DFT results

gas-phase dissociative ionization e⁻ + AlCpCl2 → AlCl2 + Cp⁺ + 2 e⁻
functional: CCSD(T)//ωB97X-D3(BJ)
remark: not checked against measurements
thermochemical reaction threshold ΔE(0 K): 11.82 eV

gas-phase dissociative electron attachment e⁻ + AlCpH2 → AlH2 + Cp⁻
functional: CCSD(T)//ωB97X-D3(BJ)
remark: not checked against measurements
thermochemical reaction threshold ΔE(0 K): 1.60 eV

F⁻ production by DEA to gas-phase SF<sub>6</sub> with SF<sub>5</sub> as the neutral fragment
functional: ωB97M-V//ωB97X-D3(BJ)
remark: not checked against measurements
thermochemical reaction threshold ΔE(0 K): 1.03 eV

gas-phase dissociative ionization e⁻ + SnH(OMe)3 → Sn(OMe)3 + H⁺ + 2 e⁻
functional: r2SCAN-D4//ωB97X-D3(BJ)
remark: not checked against measurements
thermochemical reaction threshold ΔE(0 K): 16.34 eV